monoclinic InAl₃P₃As (space group Pm, no. 6) / DFT-r2SCAN / volume per atom 22.3 Å^3/atom
monoclinic Ti₃Co₃NiPtAl₂ (space group Cm, no. 8) / PBEsol+DMFT / maximum PM-phase persistent d-shell moment 0.591 Bohr magnetons / instantaneous d-shell moment (maximum over sites) 1.602 Bohr magnetons / ratio of the quasiparticle effective mass to the band mass 1.622
TaMn2Cr3 (space group Amm2) / PBEsol+DMFT / maximum PM-phase persistent d-shell moment 0.351 Bohr magnetons / instantaneous d-shell moment (maximum over sites) 2.016 Bohr magnetons / ratio of the quasiparticle effective mass to the band mass 1.347
monoclinic SrAgVTe₃ (space group P2₁/m, no. 11) / DFT-HSE06 (remark: doubtful: it includes the strain energy of another functional's geometry) / E_f -0.97 eV atom⁻¹
(010) monoclinic Pd₅Se surface (space group C2/m, no. 12), film thickness 10.8 Å / DFT-HSE06 / E_vac − E_F 5.09 eV
tetragonal Ag₃AuIn₈ (space group P422, no. 89) / DFT-PBEsol / highest phonon frequency at q = 0 for the cell used in the calculation 167.8 cm-1 / ΔE_mix vs. I4/mcm AgIn₂ and I4/mcm AuIn₂ -3.880 meV per atom
cubic FeMoO₄ (space group F4̄3m, no. 216), vanadium on the Mo site, 1/4 substitution / DFT-r2SCAN / a-axis length 8.406 angstrom / average bond length at the dopant site (4 nearest neighbors) 1.711 angstrom / relative change in volume per atom -2.563 %
tetragonal AgCu₂Al (space group P4mm, no. 99) / PBEsol+D3(BJ) / N(E) within ~0.4 eV of E_F 0.268 states/eV per atom
tetragonal ZrTi₂Nb₂N₅ (space group I4mm, no. 107), C on the N site (next to 5 Ti and 1 Zr), 1/25 substitution / DFT-HSE06 / N(E) within ~0.4 eV of E_F 0.304 states/eV per atom
HfAuAg, thin (110)-oriented layer, ca. 8 Å thick, outermost silver exchanged for mercury / DFT (LDA) / E_vac − E_F 4.37 eV
tetragonal ScNi₉Ge₂ (space group P4/mmm, no. 123), Sn on the Ge site, 1/8 substitution / r2SCAN+rVV10 / N(E) within ~0.4 eV of E_F 0.753 states/eV per atom
eta-carbide-type Ti₃Cu₃O / DFT-r2SCAN / E_f -0.91 eV atom⁻¹
tetragonal AgCu₅ (space group P4/mmm, no. 123) / EAM (force field) / bulk modulus K 142 GPa
Hf8CN4 (space group R-3m), O substituting for N (site 2 of 2), 1 in 8 / r2SCAN+D3(BJ)-ATM / N(E) within ~0.4 eV of E_F 0.429 states/eV per atom
tetragonal In₂GaAlN₄ (space group P4̄2m, no. 111), neutral Ga vacancy, 32-atom cell, chemical potentials of the pure elements / DFT-PBEsol / formation energy 7.44 eV
(0001) rhombohedral Fe₄CoAl₂ surface (space group R3̄m, no. 166), film thickness 11.5 Å / DFT (LDA) / E_vac − E_F 4.60 eV
(101̄0) hexagonal Mn₃Ga surface (space group P6₃/mmc, no. 194), film thickness 13.2 Å / DFT-PBEsol (remark: not the ground state; doubtful) / surface formation energy 1.69 J m-2
rhombohedral As₂SSe₂ (space group R3̄m, no. 166), two-dimensional (2D) nanosheet, 3 ML / HSE06+D3 / electron affinity 4.38 eV
Sr₂V₂O₇, thin (110)-oriented layer, approximately 12 Å thick, indexed in the ordered unit cell, with Se on the outermost O sites / HISS / calculated E_g (direct) 3.583 eV
LaCo2BP (space group I4mm) / HSE12s / N(E) within ~0.4 eV of E_F 0.336 states/eV per atom
(101̄0) trigonal Zn₃S₂Se surface (space group P31m, no. 157), film thickness 17.3 Å / DFT (LDA) / calculated bandgap energy 1.82 eV
cubic Pt₃Bi₂Se₂ (space group I2₁3, no. 199), Sn on the Pt site, 1/12 substitution / AM05 / N(E) within ~0.4 eV of E_F 0.321 states/eV per atom
tetragonal TiNb₂Si₂ (space group P4/mbm, no. 127) / DFT (LDA) / N(E) within ~0.2 eV of E_F 0.300 states/eV per atom
(001) cubic IrAsTe surface (space group P2₁3, no. 198), film thickness 6.2 Å / mBEEF / calculated E_g (direct) 0.565 eV
(112̄0) trigonal InGa₃P₃Sb surface (space group P3m1, no. 156), film thickness 10.1 Å / DFT-HSE06 / calculated E_g (direct) 1.618 eV
trigonal In₂GaAlP₄ (space group P3m1, no. 156), neutral antisite Al on the In sublattice (site 1 of 2), 32 atoms per supercell / DFT-r2SCAN / calculated maximum gap around the Fermi energy 1.295 eV / calculated electronic gap between occupied and empty levels 1.295 eV [measured: undoped Al0.25Ga0.25In0.5P (alloy, F-43m): band gap 2.25 eV (disordered alloy, at direct-indirect crossover composition)]
tetragonal Sc₂CoAl₈ (space group P4/mmm, no. 123), Nb on the Sc site, 1/8 substitution / DFT-HSE06 / substitution energy E_sub 0.53 eV
monoclinic Hf₄ZrS₈Te₂ (space group C2/m, no. 12), two-dimensional (2D) nanosheet, 1-layer-thick film / BEEF-vdW / calculated bandgap energy 0.16 eV
orthorhombic SrCaZnP₂ (space group Cmc2₁, no. 36), Ba on the Sr site, 1/6 substitution / DFT-r2SCAN / a-axis length 4.164 angstrom / b-axis length 16.32 angstrom / cell length c 6.965 angstrom / average bond length at the dopant site (5 nearest neighbors) 3.159 angstrom / relative change in volume per atom 1.153 %
orthorhombic Ir₃Co (space group Imm2, no. 44), Au on the Co site, 1/9 substitution / DFT-r2SCAN (remark: doubtful: it includes the strain energy of another functional's geometry) / substitution energy E_sub 1.37 eV
cubic HfMn (space group Fd3̄m, no. 227), Y on the Hf site, 1/12 substitution / DFT-r2SCAN (remark: doubtful: the cells may be in different spin or electronic states, so their differences needn't come from the stated change) / a-axis length 12.01 angstrom / average bond length at the dopant site (14 nearest neighbors) 3.164 angstrom / relative change in volume per atom 13.39 %
(100) monoclinic Cu₂In₂Sb surface (space group C2/m, no. 12), film thickness 8.6 Å / MACE-MPA-0 (machine-learned potential) / surface formation energy 0.35 J m-2